HSE06 gives Mg2LiCd3Cu2 in C222 a mean density of states in a window of roughly ±0.2 eV centred on EF of 0.227 states/eV per atom.

r2SCAN predicts that MnCu4Hg5 in P4/mmm (+2.4% biaxial strain in the (001) plane, other dimensions held) has a mean density of states in a window of roughly ±0.2 eV centred on EF of 0.297 states/eV per atom, a spin polarisation near the Fermi level of -11.90 %, a largest on-site spin moment of 4.196 μ_B and a mean in-plane stress σ∥ (positive = tensile) of 4.377 GPa.

BEEF-vdW gives intermetallic MoCo5 in Cmmm, no. 65 (+3% biaxial (100) strain at constant perpendicular cell length) a mean density of states in a window of roughly ±0.2 eV centred on EF of 1.208 states/eV per atom, a spin polarisation near the Fermi level of -48.56 % and a largest on-site spin moment of 1.493 μ_B.

PBEsol predicts that intermetallic Co2PtNi in Pmma, no. 51 (P = 2 GPa) has a mean density of states in a window of roughly ±0.2 eV centred on EF of 1.093 states/eV per atom, a spin polarisation near the Fermi level of -50.44 % and a largest on-site spin moment of 1.710 μ_B.

r2SCAN gives La6Al2NO in Fm-3m, no. 225 ((110) in-plane biaxial strain of -1%) (remark: doubtful) a mean density of states in a window of roughly ±0.2 eV centred on EF of 0.402 states/eV per atom.

r2SCAN gives VPdN2 (vanadium palladium nitride) in I-42d, no. 122 (in the unit cell of MnPdN2) a mean density of states in a window of roughly ±0.2 eV centred on EF of 0.627 states/eV per atom.

BEEF-vdW gives intermetallic VSn2 in P6_422, no. 181 a mean density of states in a window of roughly ±0.2 eV centred on EF of 0.650 states/eV per atom, a spin polarisation near the Fermi level of 14.37 % and a largest on-site spin moment of 0.915 μ_B.

LDA predicts that intermetallic PtAl5 in P-3m1, no. 164 has a mean density of states in a window of roughly ±0.2 eV centred on EF of 0.383 states/eV per atom.

SCAN gives Au3Sn in Fm-3m a mean density of states in a window of roughly ±0.2 eV centred on EF of 0.214 states/eV per atom.

SG4 gives Ag3BiSe4 (silver bismuth selenide) in P-43m, no. 215 a mean density of states in a window of roughly ±0.2 eV centred on EF of 0.592 states/eV per atom, a Hill shear modulus of 7.79 GPa, a Hill Young's modulus EH of 22.28 GPa, a stiffness matrix element C11 of 59.28 GPa, a stiffness matrix element C12 of 50.83 GPa and a stiffness matrix element C44 of 11.72 GPa.

revTPSS gives Mo2VSi2 (molybdenum vanadium silicide) in P4/mbm, no. 127 (in the unit cell of Ti2VSi2) a mean density of states in a window of roughly ±0.2 eV centred on EF of 0.881 states/eV per atom.

LDA predicts that In6Ga2N (indium gallium nitride) in Fm-3m, no. 225 (remark: doubtful) has a mean density of states in a window of roughly ±0.2 eV centred on EF of 0.315 states/eV per atom.